{"compound": "Ni2GeSi", "space_group": "Pmc21, orthorhombic", "method": "SevenNet-0 (machine-learned potential)", "remark": "without LO-TO splitting", "highest Γ-point phonon frequency [cm^-1]": 336}